Calculations on perovskite BaTiO₃:Ca,Hf (1 Ca_Ba + 1 Hf_Ti per 8 f.u.) (one quasi-random cell, stress-free, space group R3m) with r2SCAN+rVV10 (remark: not checked against measurements) yield a mean distance between barium and its coordinating neighbours of 2.840 angstrom, a shortest nearest-neighbour bond length at Ba sites of 2.751 angstrom, a Ba effective coordination number of 11.9, a maximum Ba displacement from the ideal position of 0.11 angstrom, a mean distance between calcium and its coordinating neighbours of 2.669 angstrom and a shortest nearest-neighbour bond length at Ca sites of 2.475 angstrom.